Simulation summary

[the study of a defect in HSE06 (with r2SCAN+rVV10's lattice and size correction)] aluminium antimonide, Zr substituting for Al (Zr_Al): HSE06 zirconium donor ionization energy = 0.89 eV, defect acceptor ionization energy EA − EV calculated with HSE06 = 1.56 eV, distance of the deepest charge transition level from the closer band edge, calculated with HSE06 = 0.87 eV
[the study of a defect in HSE06 (with r2SCAN+rVV10's lattice and size correction)] ZnAlSbTe (Pca21, orthorhombic), Zr substituting for Al (Zr_Al): HSE06 zirconium donor ionization energy = 1.01 eV, defect acceptor ionization energy EA − EV calculated with HSE06 = 1.79 eV, distance of the deepest charge transition level from the closer band edge, calculated with HSE06 = 1.01 eV
[the study of a defect in HSE06 (with r2SCAN+rVV10's lattice and size correction)] CaAlSbTe (P63mc, hexagonal), Zr substituting for Al (Zr_Al): HSE06 zirconium donor ionization energy = 0.78 eV, defect acceptor ionization energy EA − EV calculated with HSE06 = 1.32 eV, distance of the deepest charge transition level from the closer band edge, calculated with HSE06 = 0.78 eV